Calculated properties

crystal  symmetry  functional  result
SrCaTi2O6  Pmc21  HSE06  cell volume per atom 12 Å^3/atom
ZrTi2O6  P1  r²SCAN, of the electrons alone, at long wavelengths  linear birefringence 0.195; index of refraction 2.431
K5AuP2  P63/mmc  HSE06  computed E_gap 1.2 eV
La5SbTe4  I4/mmm, No. 139  r²SCAN+rVV10  cell volume per atom 34 Å^3/atom